Q: What does r2SCAN+U give for Ca(VO)2(PO4)2 (Fdd2)?
A: The theoretical smallest valence-to-conduction band separation at the same k-point is 1.69 eV.

Q: What does DFT (r2SCAN) give for CrLaSe$_3$ (Pnma)?
A: The theoretical smallest valence-to-conduction band separation at the same k-point is 0.34 eV and the theoretical band gap in the presence of spin-orbit coupling is 0.30 eV.

Task: estimate the PBE0 result for orthorhombic MnLiO$_2$.
Answer: theoretical smallest valence-to-conduction band separation at the same k-point 4.34 eV, D$_{calc}$ 4.25 g/cm3 and decomposition energy ΔE$_d$ (compound minus competing phases) -48 meV per atom
As measured, MnLiO2 (Pmmn) has a density of 4.2 g/cm³ (orthorhombic).

Q: What does DFT (r2SCAN) give for stannite Cu2CdGeSe4 (I-42m)?
A: The theoretical smallest valence-to-conduction band separation at the same k-point is 0.12 eV.
Experimentally, Cu2CdGeSe4 (I-42m) has a band gap of 1.2 eV (α, stannite type).

Task: estimate the hybrid DFT (HSE06) result for Ag2HgGeTe4 (I-4).
Answer: theoretical smallest valence-to-conduction band separation at the same k-point 0.55 eV and theoretical band gap in the presence of spin-orbit coupling 0.28 eV

Task: estimate the hybrid DFT (HSE06) result for Ti$_3$FeNaO$_8$ (Cm).
Answer: theoretical smallest valence-to-conduction band separation at the same k-point 3.96 eV, D$_{calc}$ 4.04 g/cm3 and decomposition energy ΔE$_d$ (compound minus competing phases) 5 meV per atom
When Ti3FeNaO8 (freudenbergite, C2/m) is measured, the density is 3.97 g/cm³ (calculated from X-ray cell).

Task: estimate the HSE06+D3 result for Ag2Ga2Te3Se (C2).
Answer: theoretical smallest valence-to-conduction band separation at the same k-point 1.38 eV, theoretical band gap in the presence of spin-orbit coupling 1.21 eV, D$_{calc}$ 6.09 g/cm3 and decomposition energy ΔE$_d$ (compound minus competing phases) 11 meV per atom

Task: estimate the hybrid DFT (HSE06) result for V$_4$CuLi$_3$O$_{12}$ (C2).
Answer: theoretical smallest valence-to-conduction band separation at the same k-point 2.08 eV